Calculated properties

Within PET-OMat-S (machine-learned potential), Ag3Cu3N2 (space group P-4m2, no. 115) (-1.5% [110] uniaxial strain) is found to have an energy difference ΔE with respect to the unstrained lattice of 0.486 meV/atom and a uniaxial stress (tension positive) of -0.620 GPa.
Within MACE-MPA-0 (machine-learned potential), CuPt-ordered Ga2PAs (space group R3m, no. 160) (+1.5% [0001] uniaxial strain) is found to have an energy difference ΔE with respect to the unstrained lattice of 1.854 meV/atom and a uniaxial stress (tension positive) of 1.781 GPa.
Within Stillinger-Weber (force field), Cd3ZnSe4 (space group Cm) (-1% biaxial strain in the (010) plane) is found to have an energy difference ΔE with respect to the unstrained lattice of 1.866 meV/atom and a mean in-plane stress (negative in compression) of -1.139 GPa.
Within non-SCC DFTB (tight binding), stishovite (SiO2) (uniaxially strained by -3.6% along [110], zero transverse strain) is found to have an energy difference ΔE with respect to the unstrained lattice of 24.13 meV/atom and a uniaxial stress (tension positive) of -30.39 GPa.
Within PET-OMAD-S (machine-learned potential), TiTaRuCu (space group F-43m) (-2.4% biaxial strain in the (001) plane) is found to have an energy difference ΔE with respect to the unstrained lattice of -2.637 meV/atom and a mean in-plane stress (negative in compression) of 1.242 GPa.
Within MACE-MPA-0 (machine-learned potential), LuTaO4 (space group P2/c, no. 13) (+0.75% [100] uniaxial strain) is found to have an energy difference ΔE with respect to the unstrained lattice of 0.365 meV/atom and a uniaxial stress (tension positive) of 1.256 GPa.
MgSnN2 (space group P3m1, no. 156) ((0001)-plane biaxial strain: -2%) was studied in MACE-MPA-0+D3(BJ) (machine-learned potential), where its energy difference ΔE with respect to the unstrained lattice equals 9.218 meV/atom and its mean in-plane stress (negative in compression) equals -5.367 GPa.
Within PET-OMat-S (machine-learned potential), Hf4CN (space group I-4m2) (-1.5% biaxial strain in the (001) plane) is found to have an energy difference ΔE with respect to the unstrained lattice of 9.528 meV/atom and a mean in-plane stress (negative in compression) of -6.490 GPa.
NiCr2O4 (space group Fd-3m) (-0.75% uniaxial strain along [001]) was studied in rigid-ion Morse (force field), where its energy difference ΔE with respect to the unstrained lattice equals 0.266 meV/atom and its uniaxial stress (tension positive) equals -1.060 GPa.
Within GFN1-xTB (tight binding), In4P2AsSb (space group P-4m2) (-0.75% biaxial strain in the (001) plane) is found to have an energy difference ΔE with respect to the unstrained lattice of 0.598 meV/atom and a mean in-plane stress (negative in compression) of -0.439 GPa.
Within PBE, Ga2PSb (space group P-4m2) (-1.2% biaxial strain in the (001) plane) is found to have an energy difference ΔE with respect to the unstrained lattice of 2.486 meV/atom and a mean in-plane stress (negative in compression) of -1.246 GPa.
t-HfO2 (+2% equibiaxial strain in (110), other strain components zero) was studied in WC, where its energy difference ΔE with respect to the unstrained lattice equals 13.23 meV/atom and its mean in-plane stress (negative in compression) equals 9.011 GPa.